* aqueous conversion of [Ti(C5H7O2)(OH)3(H2O)] (distorted octahedral, singlet, ligand bound by 2 carbonyl O) to [TiO(C5H7O2)(OH)(H2O)] (square pyramidal, singlet, ligand bound by 2 carbonyl O), balanced by liquid water; ligand, in any protonation state: acetylacetonate: r2SCAN-D4/SMD//B3LYP-D4 with no outer waters (remark: not checked against measurements) standard Gibbs energy change (ΔG°, 25 °C) 17.2 kJ mol⁻¹
* aqueous conversion of [Cu(C7H6N2)(H2O)2]⁺ (distorted T-shaped, singlet, ligand bound by 1 ring N, protonated at ring N) to [Cu(C7H6N2)(H2O)3]⁺ (tetrahedral, singlet, ligand bound by 1 ring N, protonated at ring N), balanced by liquid water; ligand, in any protonation state: benzimidazole: ωB97M-V/SMD//B3LYP-D4 with no outer waters (remark: not checked against measurements) standard Gibbs energy change (ΔG°, 25 °C) 14.6 kJ mol⁻¹
* the aqueous conversion of [In(C4H13N3)(H2O)3]³⁺ (distorted octahedral, singlet, ligand bound by 3 amine N) to [In(C4H13N3)(H2O)4]³⁺ (capped trigonal prismatic, singlet, ligand bound by 3 amine N), balanced by liquid water; ligand, in any protonation state: diethylenetriamine: ωB97M-V/SMD//B3LYP-D4 with no outer waters (remark: not checked against measurements) standard Gibbs energy change (ΔG°, 25 °C) 14.7 kJ mol⁻¹
* aqueous conversion of [Ti(C6H4O2)2(H2O)2] (distorted octahedral, singlet, ligand bound by 4 phenolic O) to [Ti(C6H4O2)(C6H5O2)(OH)(H2O)2] (octahedral, singlet, ligand bound by 3 phenolic O, protonated at phenolic O), balanced by liquid water; ligand, in any protonation state: catecholate: LC-ωPBE-D3(BJ)/SMD//B3LYP-D4 with no outer waters (remark: not checked against measurements) standard Gibbs energy change (ΔG°, 25 °C) 10.4 kJ mol⁻¹
* aqueous conversion of [WO(C6H6O7)(OH)2] (distorted octahedral, singlet, ligand bound by 1 alcohol O and 2 carboxyl O, protonated at carboxyl O ×2) to [WO(C6H6O7)(OH)2(H2O)] (octahedral, singlet, ligand bound by 1 alcohol O and 1 carboxyl O, protonated at carboxyl O ×2), balanced by liquid water; ligand, in any protonation state: citrate: r2SCAN-D4/SMD//B3LYP-D4 with no outer waters (remark: not checked against measurements) standard Gibbs energy change (ΔG°, 25 °C) 22.1 kJ mol⁻¹
* aqueous conversion of [Sb(C2H4NO2)(OH)2(H2O)] (roughly square pyramidal, singlet, ligand bound by 1 amine N and 1 carboxyl O) to [Sb(C2H5NO2)(OH)3] (seesaw, singlet, ligand bound by 1 carboxyl O, protonated at amine N), balanced by liquid water; ligand, in any protonation state: glycinate: LC-ωPBE-D3(BJ)/SMD//B3LYP-D4 with no outer waters (remark: not checked against measurements) standard Gibbs energy change (ΔG°, 25 °C) -5.8 kJ mol⁻¹
* the aqueous conversion of [Sn(NH3)3(H2O)2]²⁺ (roughly square pyramidal, singlet) to [Sn(NH3)3]²⁺ (trigonal pyramidal, singlet), balanced by liquid water: ωB97M-V/SMD//B3LYP-D4 with no outer waters (remark: not checked against measurements) standard Gibbs energy change (ΔG°, 25 °C) -4.9 kJ mol⁻¹
* aqueous conversion of [MoO2(C3H4O3)(OH)(H2O)]⁻ (distorted octahedral, singlet, ligand bound by 1 alcohol O and 1 carboxyl O) to [MoO2(C3H4O3)(OH)]⁻ (trigonal bipyramidal, singlet, ligand bound by 1 alcohol O and 1 carboxyl O), balanced by liquid water; ligand, in any protonation state: L-lactate: r2SCAN-D4/SMD//B3LYP-D4 with no outer waters (remark: not checked against measurements) standard Gibbs energy change (ΔG°, 25 °C) 0.6 kJ mol⁻¹
* aqueous conversion of [Al(C6H8N3O2)(H2O)3]²⁺ (octahedral, singlet, ligand bound by 1 amine N, 1 carboxyl O and 1 ring N, protonated at ring N) to [Al(C6H10N3O2)(OH)2(H2O)2]²⁺ (trigonal bipyramidal, singlet, ligand bound by 1 carboxyl O, protonated at amine N and ring N ×2), balanced by liquid water; ligand, in any protonation state: L-histidinate: LC-ωPBE-D3(BJ)/SMD//B3LYP-D4 with no outer waters (remark: not checked against measurements) standard Gibbs energy change (ΔG°, 25 °C) 13.1 kJ mol⁻¹
* aqueous conversion of [In(C2H7NO)2(H2O)2]³⁺ (distorted octahedral, singlet, ligand bound by 2 alcohol OH and 2 amine N, protonated at coordinated alcohol O ×2) to [In(C2H7NO)2(H2O)4]³⁺ (pentagonal bipyramidal, singlet, ligand bound by 1 alcohol OH and 2 amine N, protonated at alcohol O and coordinated alcohol O), balanced by liquid water; ligand, in any protonation state: ethanolamine: ωB97M-V/SMD//B3LYP-D4 with no outer waters (remark: not checked against measurements) standard Gibbs energy change (ΔG°, 25 °C) 24.6 kJ mol⁻¹
* aqueous conversion of [Co(C4H4O6)(H2O)3] (octahedral, quartet, ligand bound by 1 alcohol OH and 2 carboxyl O, protonated at alcohol O and coordinated alcohol O) to [Co(C4H4O6)(H2O)5] (octahedral, quartet, ligand bound by 1 carboxyl O, protonated at alcohol O ×2), balanced by liquid water; ligand, in any protonation state: L-tartrate: r2SCAN-D4/SMD//B3LYP-D4 with no outer waters (remark: not checked against measurements) standard Gibbs energy change (ΔG°, 25 °C) 2.1 kJ mol⁻¹
* aqueous conversion of [Sn(C2H3N3)(OH)(H2O)2]⁺ (distorted seesaw, singlet, ligand bound by 1 ring N, protonated at ring N) to [Sn(C2H3N3)(OH)(H2O)3]⁺ (square pyramidal, singlet, ligand bound by 1 ring N, protonated at ring N), balanced by liquid water; ligand, in any protonation state: 1,2,4-triazole: ωB97M-V/SMD//B3LYP-D4 with no outer waters (remark: not checked against measurements) standard Gibbs energy change (ΔG°, 25 °C) 11.9 kJ mol⁻¹
* the aqueous conversion of [Ge(H2PO4)(OH)3(H2O)] (trigonal bipyramidal, singlet, ligand bound by 1 phosphoryl O, protonated at phosphoryl O ×2) to [Ge(H2PO4)(OH)3] (tetrahedral, singlet, ligand bound by 1 phosphoryl O, protonated at phosphoryl O ×2), balanced by liquid water; ligand, in any protonation state: phosphate: LC-ωPBE-D3(BJ)/SMD//B3LYP-D4 with no outer waters (remark: not checked against measurements) standard Gibbs energy change (ΔG°, 25 °C) -6.2 kJ mol⁻¹
* aqueous conversion of [NbOCl(OH)4]²⁻ (distorted octahedral, singlet) to [NbO2Cl(OH)2]²⁻ (trigonal bipyramidal, singlet), equation balanced using liquid H2O: PBE0-D3(BJ)/SMD//B3LYP-D4 with no outer waters (remark: not checked against measurements) standard Gibbs energy change (ΔG°, 25 °C) 3.6 kJ mol⁻¹
* the aqueous conversion of [WO(O2)2(H2O)2] (distorted pentagonal bipyramidal, singlet, ligand bound by 4 O) to [WO(O2)2(H2O)] (pentagonal pyramidal, singlet, ligand bound by 4 O), balanced by liquid water; ligand, in any protonation state: peroxide: r2SCAN-D4/SMD//B3LYP-D4 with no outer waters (remark: not checked against measurements) standard Gibbs energy change (ΔG°, 25 °C) 15.9 kJ mol⁻¹
* aqueous conversion of [Cu(C2H4NO2)(H2O)] (distorted T-shaped, singlet, ligand bound by 1 amine N and 1 carboxyl O) to [Cu(C2H4NO2)(H2O)3] (seesaw, singlet, ligand bound by 1 amine N), balanced by liquid water; ligand, in any protonation state: glycinate: PBE0-D3(BJ)/SMD//B3LYP-D4 with no outer waters (remark: not checked against measurements) standard Gibbs energy change (ΔG°, 25 °C) 25.8 kJ mol⁻¹
* aqueous conversion of [Ag(C2H3O2)(H2O)2] (T-shaped, singlet, ligand bound by 1 carboxyl O) to [Ag(C2H3O2)(H2O)] (linear, singlet, ligand bound by 1 carboxyl O), balanced by liquid water; ligand, in any protonation state: acetate: ωB97M-V/SMD//B3LYP-D4 with 12 explicit outer waters and a learned potential's vibrations (remark: not checked against measurements; unsure by about 10 kJ/mol) standard Gibbs energy change (ΔG°, 25 °C) 3.0 kJ mol⁻¹
* aqueous conversion of [Si(C3H2O4)2(OH)(H2O)]⁻ (octahedral, singlet, ligand bound by 4 carboxyl O) to [Si(C3H2O4)2(OH)]⁻ (trigonal bipyramidal, singlet, ligand bound by 4 carboxyl O), balanced by liquid water; ligand, in any protonation state: malonate: LC-ωPBE-D3(BJ)/SMD//B3LYP-D4 with no outer waters (remark: not checked against measurements) standard Gibbs energy change (ΔG°, 25 °C) -10.3 kJ mol⁻¹
* aqueous conversion of [Ni(OH)(H2O)5]²⁺ (octahedral, quartet) to [Ni(OH)(H2O)5]²⁺ (octahedral, doublet): PBE0-D3(BJ)/SMD//B3LYP-D4 with no outer waters (remark: not checked against measurements; a ligand is largely a radical, so the oxidation state is only formal) standard Gibbs energy change (ΔG°, 25 °C) 18.1 kJ mol⁻¹
* aqueous conversion of [Fe(C3H2O4)(OH)(H2O)3] (octahedral, sextet, ligand bound by 2 carboxyl O) to [Fe(C3H2O4)(OH)(H2O)2] (trigonal bipyramidal, sextet, ligand bound by 2 carboxyl O), balanced by liquid water; ligand, in any protonation state: malonate: PBE0-D3(BJ)/SMD//B3LYP-D4 with no outer waters (remark: not checked against measurements) standard Gibbs energy change (ΔG°, 25 °C) -1.8 kJ mol⁻¹
* aqueous conversion of [Zn(C4H4O5)(H2O)5] (octahedral, singlet, ligand bound by 1 carboxyl O, protonated at alcohol O) to [Zn(C4H4O5)(H2O)4] (octahedral, singlet, ligand bound by 2 carboxyl O, protonated at alcohol O), balanced by liquid water; ligand, in any protonation state: L-malate: PBE0-D3(BJ)/SMD//B3LYP-D4 with no outer waters (remark: not checked against measurements) standard Gibbs energy change (ΔG°, 25 °C) 10.2 kJ mol⁻¹
* aqueous conversion of [NbO(C2H6O7P2)(OH)(H2O)2] (distorted octahedral, singlet, ligand bound by 2 phosphoryl O, protonated at alcohol O and phosphoryl O ×2) to [Nb(C2H6O7P2)(OH)3(H2O)] (octahedral, singlet, ligand bound by 2 phosphoryl O, protonated at alcohol O and phosphoryl O ×2), balanced by liquid water; ligand, in any protonation state: 1-hydroxyethane-1,1-diphosphonate: LC-ωPBE-D3(BJ)/SMD//B3LYP-D4 with no outer waters (remark: not checked against measurements) standard Gibbs energy change (ΔG°, 25 °C) 12.3 kJ mol⁻¹
* aqueous conversion of [Zn(C3H3O4)(H2O)5]⁺ (octahedral, singlet, ligand bound by 1 carboxyl O, protonated at carboxyl O) to [Zn(C3H3O4)(H2O)4]⁺ (trigonal bipyramidal, singlet, ligand bound by 1 carboxyl O, protonated at carboxyl O), balanced by liquid water; ligand, in any protonation state: malonate: r2SCAN-D4/SMD//B3LYP-D4 with no outer waters (remark: not checked against measurements) standard Gibbs energy change (ΔG°, 25 °C) 9.5 kJ mol⁻¹
* aqueous conversion of C3H6NO2S⁻ (singlet, protonated at thiol S) to C3H6NO2S⁻ (singlet, protonated at amine N), ligand, in any protonation state: L-cysteinate: r2SCAN-D4/SMD//B3LYP-D4 with no outer waters (remark: not checked against measurements) standard Gibbs energy change (ΔG°, 25 °C) 19.9 kJ mol⁻¹
* aqueous conversion of [Cu(NH3)(H2O)2]⁺ (distorted T-shaped, singlet) to [Cu(NH3)(H2O)]⁺ (linear, singlet), equation balanced using liquid H2O: ωB97M-V/SMD//B3LYP-D4 with no outer waters (remark: not checked against measurements) standard Gibbs energy change (ΔG°, 25 °C) -2.7 kJ mol⁻¹
* aqueous conversion of [Cr(SO4)(H2O)5]⁺ (octahedral, quartet, ligand bound by 1 sulfuryl O) to [Cr(SO4)(H2O)4]⁺ (octahedral, quartet, ligand bound by 2 sulfuryl O), balanced by liquid water; ligand, in any protonation state: sulfate: PBE0-D3(BJ)/SMD//B3LYP-D4 with no outer waters (remark: not checked against measurements) standard Gibbs energy change (ΔG°, 25 °C) 12.9 kJ mol⁻¹
* the aqueous conversion of [Zr(CO3)(OH)2(H2O)3] (pentagonal bipyramidal, singlet, ligand bound by 2 O) to [Zr(HCO3)(OH)3(H2O)2] (octahedral, singlet, ligand bound by 1 O, protonated at O), balanced by liquid water; ligand, in any protonation state: carbonate: LC-ωPBE-D3(BJ)/SMD//B3LYP-D4 with no outer waters (remark: not checked against measurements) standard Gibbs energy change (ΔG°, 25 °C) 2.0 kJ mol⁻¹
* aqueous conversion of [In(SO3)(H2O)5]⁺ (pentagonal bipyramidal, singlet, ligand bound by 2 O) to [In(HSO3)(OH)(H2O)4]⁺ (octahedral, singlet, ligand bound by 1 O, protonated at O), balanced by liquid water; ligand, in any protonation state: sulfite: ωB97M-V/SMD//B3LYP-D4 with no outer waters (remark: not checked against measurements) standard Gibbs energy change (ΔG°, 25 °C) 14.7 kJ mol⁻¹
* aqueous conversion of [BiF2(H2O)5]⁺ (distorted pentagonal bipyramidal, singlet) to [BiF2(H2O)3]⁺ (square pyramidal, singlet), equation balanced using liquid H2O: PBE0-D3(BJ)/SMD//B3LYP-D4 with no outer waters (remark: not checked against measurements) standard Gibbs energy change (ΔG°, 25 °C) -3.9 kJ mol⁻¹
* aqueous conversion of [MoO2(C2H4NO2)(C2H5NO2)(OH)] (distorted octahedral, singlet, ligand bound by 1 amine N and 2 carboxyl O, protonated at amine N) to [MoO2(C2H5NO2)2(OH)2] (octahedral, singlet, ligand bound by 2 carboxyl O, protonated at amine N ×2), balanced by liquid water; ligand, in any protonation state: glycinate: PBE0-D3(BJ)/SMD//B3LYP-D4 with no outer waters (remark: not checked against measurements) standard Gibbs energy change (ΔG°, 25 °C) 36.6 kJ mol⁻¹
* aqueous conversion of [Hf(SO4)2(H2O)4] (dodecahedral, singlet, ligand bound by 4 sulfuryl O) to [Hf(SO4)2(H2O)5] (square antiprismatic, singlet, ligand bound by 3 sulfuryl O), balanced by liquid water; ligand, in any protonation state: sulfate: ωB97M-V/SMD//B3LYP-D4 with no outer waters (remark: not checked against measurements) standard Gibbs energy change (ΔG°, 25 °C) 15.2 kJ mol⁻¹
* aqueous conversion of [Cu(NO3)(OH)(H2O)3] (square pyramidal, doublet, ligand bound by 1 O) to [Cu(NO3)(OH)(H2O)4] (octahedral, doublet, ligand bound by 1 O), balanced by liquid water; ligand, in any protonation state: nitrate: ωB97M-V/SMD//B3LYP-D4 with no outer waters (remark: not checked against measurements) standard Gibbs energy change (ΔG°, 25 °C) 10.6 kJ mol⁻¹